Simulation summary

r2SCAN-D4//ωB97X-D3(BJ) predicts that the gas-phase DEA channel TiH<sub>3</sub>(SH) + e⁻ → TiH<sub>3</sub>⁻ + SH (remark: not checked against measurements) has a thermochemical threshold energy at 0 K of 2.31 eV.

r2SCAN-D4//ωB97X-D3(BJ) gives the gas-phase dissociative electron attachment e⁻ + MoO2MeCl → Mo(O)MeCl⁻ + O (remark: not checked against measurements) a thermochemical threshold energy at 0 K of 5.33 eV.